Task: estimate the r²SCAN result for Cs3HS2O8 in C2/m, monoclinic.
Answer: electron effective mass at 17° from [10−1] 0.43 m_e and m_e* perpendicular to that axis 0.52 m_e

Task: estimate the r2SCAN+rVV10 result for Ga2Te5 (digallium pentatelluride) in Cc, monoclinic.
Answer: m_e* along a 0.16 m_e, b-axis electron effective mass 1.1 m_e and c-axis electron effective mass 1.3 m_e

Q: What does r²SCAN give for LuNbO4 (lutetium orthoniobate) in C2/m, monoclinic?
A: The b-axis electron effective mass is 0.75 m_e, the electron effective mass at 23° from [101] is 1.4 m_e and the electron effective mass at 12° from [10−1] is 3.0 m_e.

Q: What does r2SCAN+U+rVV10 give for CsAg2CrCl8 in P-1?
A: The electron effective mass at 11° from [1−1−1] is 7.7 m_e and the effective electron mass at 19° to the b* axis is 16 m_e.

Task: estimate the r2SCAN+U result for inverse spinel magnesium ferrite in Imma, orthorhombic.
Answer: m_e* along a 1.1 m_e, b-axis electron effective mass 3.2 m_e and c-axis electron effective mass 17 m_e

Q: What does r²SCAN give for Zn2SrNa2S4 in C2/m, monoclinic?
A: The b-axis electron effective mass is 0.28 m_e, the effective mass of electrons along the ab-plane normal is 0.28 m_e and the m_e* along a is 0.35 m_e.

Task: estimate the r2SCAN+rVV10 result for NpCs2I4Cl2 in C2/m, monoclinic.
Answer: m_e* along a 9.9 m_e and b-axis electron effective mass 21 m_e

Task: estimate the r²SCAN result for Pr4B4O11F2 in C2/c.
Answer: electron effective mass at 18° from [101] 1.7 m_e, electron effective mass at 17° from [10−1] 4.7 m_e and b-axis electron effective mass 5.5 m_e

Task: estimate the r²SCAN result for AlCoGd3S7 in P63, hexagonal.
Answer: m_e* in the ab plane 27 m_e and c-axis electron effective mass 4.0 m_e

Task: estimate the r²SCAN result for K2PaP2O8 in P-3, trigonal.
Answer: m_e* in the ab plane 7.2 m_e

Task: estimate the r2SCAN+rVV10 result for EuYbI4 in P2/m.
Answer: b-axis electron effective mass 0.45 m_e, c-axis electron effective mass 0.46 m_e and m_e* along a 2.2 m_e

Task: estimate the r²SCAN result for KCoMoS3 in P21/m.
Answer: b-axis electron effective mass 1.2 m_e and effective mass of electrons in the [101] direction 11 m_e